DFT results

r2SCAN ΔSCF run on InGaZnO4 (P2/m), Al on Ga's site next to interstitial O, Ga and Zn ordered in rows, charge 0, on the O site with 1 Ga at 1.94 Å and 3 In at 2.21 to 2.23 Å, atom: O with 1 O at 1.45 Å, 1 Al at 1.83 Å and 1 In at 2.19 Å, part of the defect (remark: such values missed their lab check) finished: O 1s core-level binding energy shift relative to the average over O sites in the perfect crystal = 1.74 eV, O 1s initial-state CLS vs. site-averaged O in the defect-free host = 1.20 eV, ΔEB(O 1s) due to final-state effects (vs. site-averaged O in the pristine host) = 0.54 eV